Computed values

## Nb4VIr5 (P4/mmm), (110) surface, 8.0 Å film
HSE12 results
remark: doubtful: it includes the strain energy of another functional's geometry
surface energy σ: 3.26 J/m2

## LuCuAs₂ (#129), (100) surface, 3.8 Å film
r²SCAN+SOC results
remark: doubtful: it includes the strain energy of another functional's geometry
surface energy σ: 1.02 J/m2

## Hf₆NO (#148), (101̄0) surface, 8.0 Å film
SevenNet-l3i5 (machine-learned potential) results
surface energy σ: 1.16 J/m2

## NiCu₂Al (#119), (100) surface, 9.1 Å film
MACE-MPA-0 (machine-learned potential) results
surface energy σ: 1.67 J/m2

## ScPtSn (#216), (110) surface, 11.2 Å film
PET-OMat-S (machine-learned potential) results
surface energy σ: 1.09 J/m2

## SrCaPdGa (#38), (110) surface, 10.7 Å film
DFT-PBEsol results
surface energy σ: 0.74 J/m2

## Sc₂Fe₃Al (#194), (101̄0) surface, 4.3 Å film
DFT-PBEsol results
surface energy σ: 2.00 J/m2

## BeCdSe₂ (#33), (100) surface, 16.8 Å film
DFT-r2SCAN results
surface energy σ: 0.38 J/m2

## Ir₃Rh (#194), (0001) surface, 11.0 Å film
r²SCAN+rVV10 results
remark: doubtful: it includes the strain energy of another functional's geometry
surface energy σ: 2.85 J/m2

## MgZn₂Se₂Te (#44), (100) surface, 4.1 Å film
DFT-HSE06 results
surface energy σ: 0.25 J/m2

## LaPtGa₃ (#107), (100) surface, 10.8 Å film
MACE-MPA-0 (machine-learned potential) results
surface energy σ: 1.04 J/m2

## CsO (caesium peroxide) (#64), (110) surface, 15.9 Å film
DFT-PBEsol results
surface energy σ: 0.22 J/m2

## Mg₄Au₂Sn (#166), (0001) surface, 7.7 Å film
r²SCAN+SOC results
surface energy σ: 0.82 J/m2

## Ti₄AlSiC₂ (#187), (112̄0) surface, 6.1 Å film
N12 results
remark: doubtful: it includes the strain energy of another functional's geometry
surface energy σ: 2.62 J/m2

## SrCuGe (I41md), (110) surface, 12.1 Å film
DFT-PBEsol results
surface energy σ: 0.91 J/m2

## InAlSbAs (#156), (112̄0) surface, 17.3 Å film
DFT-r2SCAN results
surface energy σ: 0.53 J/m2